Calculated properties

- Zr2AgIn (110) (#123), 4.4 Å thick layer: HLE17 work function 4.3 eV
- stannic sulfide (#122), Al_Sn, 1 out of 10: SCAN+rVV10 cell spin magnetic moment 1 μB, maximum site-projected spin moment 0.096 μB
- Co2FeSi (Fm-3m), Ni substituting for Si, 1 in 8: DFT-HSE06 density of states N(E) averaged over approximately EF ± 0.4 eV 0.119 states/eV per atom, degree of spin polarisation around EF 86.27 %, cell spin magnetic moment 50 μB, maximum site-projected spin moment 3.320 μB
- Ca3PBr2Cl (#123): DFT-r2SCAN electron effective mass m* 0.43 m0
- Ti2ZnSn (#139): MACE-MPA-0 (machine-learned potential) VRH shear modulus G 58.95 GPa, VRH Young's modulus 150.8 GPa, elastic stiffness c11 159.6 GPa, elastic stiffness c12 80.50 GPa, elastic stiffness c13 94.22 GPa, elastic stiffness c33 171.4 GPa
- In4Ga4Se7Te (Pm), neutral O interstitial, 32-atom cell: DD-r2SCANH computed maximum gap around the Fermi energy 1.689 eV, computed electronic gap between occupied and empty levels 1.689 eV
- ordered Hf0.25Zr0.25Ti0.5N (#166), Ta_Hf, 1 out of 4: DFT-HSE06 density of states N(E) averaged over approximately EF ± 0.4 eV 0.317 states/eV per atom
- Ag3CuZn12 (P4/mmm), Cd substituting for Zn (site 2 of 5), 4.17% Cd: MVS density of states N(E) averaged over approximately EF ± 0.4 eV 0.260 states/eV per atom
- Ca3Mg2Al (110) (#123), 5.4 Å thick layer: DFT-r2SCAN work function 3.0 eV
- Zr4GaSnC2 (P-6m2), (11-20) surface, 6.6 Å film: HSE12s work function 3.1 eV
- Ga3Al2P2Sb3 (Cm), (010) surface, 4.1 Å film: DFT-HSE06 computed lowest direct bandgap 2.161 eV
- nickel gallium oxide (#74), N_O (next to 3 Ga and 1 Ni), 1 out of 16: DFT-HSE06 (remark: not the ground state; doubtful: it includes the strain energy of another functional's geometry) energy of substitution 4.4 eV
- Ag2SeO4 (Fddd), (001) surface, 12.5 Å film: MACE-MPA-0 (machine-learned potential) surface formation energy 0.3 J/m²
- Ba11Sr3 (#12), La_Sr (12-fold site), 1 out of 6: DFT-PBEsol energy of substitution 0.6 eV
- Ag4Al7 (C2/m), (100) surface, 9.1 Å film: vdW-DF3-opt1 work function 4.2 eV
- Mn3Fe4 (#12): MEAM (force field) VRH shear modulus G 72.53 GPa, VRH Young's modulus 187.0 GPa, Poisson's ratio from the Hill-averaged bulk and shear moduli 0.289, longitudinal acoustic velocity (polycrystalline average) 5.636 km s⁻¹, polycrystalline transverse sound velocity 3.071 km s⁻¹, elastic-constant Debye temperature TD 445.8 K
- ordered Ge1.5Si1.5N4 (#143), Al_Ge (site 1 of 2), 1 out of 6: DFT-r2SCAN energy of substitution -1.0 eV
- Mg2NiAl3 (P63/mmc), neutral Mg vacancy, 36-atom cell: PBEsol+DMFT largest lasting magnetic moment of any d shell in the paramagnetic regime 0.024 μB, largest instantaneous d-electron local moment 0.938 μB
- PdAu5Cu4 (#65): r2SCAN+D3(BJ) mean atomic volume 15 Å3/atom
- Cu2CdGeSTe3 (Cm), I substituting for Te (site 1 of 2), 1 in 12: DFT-r2SCAN energy of substitution 0.4 eV
- cubic trihafnium tetranitride (#220), Bi_Hf, 1 out of 12: DFT-PBEsol energy of substitution 7.9 eV
- Ca3Cu2Al7 (100) (#12), 13.5 Å thick layer: DFT (LDA) work function 3.7 eV
- Ca2Pt3CuGa4 (#115), V_Ga^× (site 1 of 3), cell size N_atoms = 30: DFT-HSE06 density of states N(E) averaged over approximately EF ± 0.4 eV 0.390 states/eV per atom
- sillimanite (Al2SiO5), Ni_Al (6-fold site), 1 out of 8: PBEsol+SOC cell spin magnetic moment 1.001 μB, maximum site-projected spin moment 0.786 μB, highest atom-resolved orbital moment mL in absolute value 0.074 μB
- PrIrGe (Pnma), (010) surface, 4.4 Å film: DFT-PBEsol work function 3.4 eV
- TiIrSi (#157), V_Ti^×, cell size N_atoms = 27: DFT-HSE06 (remark: doubtful: the average over energy may be far from the value at the Fermi level itself, and can even change the other way) density of states N(E) averaged over approximately EF ± 0.4 eV 0.356 states/eV per atom
- Ti5In2 (C2/m), neutral Ti vacancy (site 2 of 3), 28-atom cell: WC density of states N(E) averaged over approximately EF ± 0.4 eV 1.248 states/eV per atom
- Ca2BeN2 (I4/mmm), (100) surface, 7.0 Å film: TASK (remark: doubtful: the gap is so narrow that the bands may be crossed or inverted) computed band-gap energy 0.1 eV
- Sn4PtS8Se2 (Cm): r2SCAN+D3(BJ) (remark: doubtful) direction-averaged hole mass mh (harmonic mean) 0.646 m0
- Ti3Sn (#221), Sc_Ti, Sc doping level: 4.17%: optPBE-vdW density of states N(E) averaged over approximately EF ± 0.4 eV 1.503 states/eV per atom
- As2O3 (P21), sheet, 2 layers: r2SCAN+D3(BJ) (remark: doubtful) E_vac − E_CBM 2.1 eV
- Ta2Zn3Al3 (#47), In_Zn (next to 4 Al, 4 Ta and 4 Zn), 1 out of 12: MACE-MPA-0 (machine-learned potential) energy of substitution 0.9 eV